DFT results

GGA-PBEsol gives Li₂SbNbO₆ (R3̄) an atomic volume of 11 A^3/atom. PET-OMat-S (machine-learned potential) predicts that CuBiTe₂ (R3m) has an elastic modulus C11 of 40.42 GPa, an elastic modulus C12 of 29.77 GPa, an elastic modulus C13 of 29.11 GPa, an elastic modulus C33 of 61.42 GPa and an elastic modulus C44 of -8.10 GPa.